Simulation summary

When cubic WSe3 in Pm-3m ((001) biaxial strain, ε = +1.6%) is calculated with r²SCAN (remark: doubtful: the k-mesh, or the interpolation on it, may be too coarse), the shortest W–X distance (X in the first shell) is 2.437 Å and the out-of-plane strain normal to (001) is -0.919 %.